Calculated properties

Task: estimate the r2SCAN+rVV10 result for HCHO/Ir(111), clean surface (0.98 intact molecules per nm²) (remark: at best metastable, as a reacted form is lower in r2SCAN+rVV10).
Answer: length of the shortest adsorbate-to-surface O-Ir bond 2.15 angstrom, length of the shortest adsorbate-to-surface C-Ir bond 2.08 angstrom, largest Δd(C-O) on adsorption 0.219 angstrom and largest Δd(C-H) on adsorption -0.017 angstrom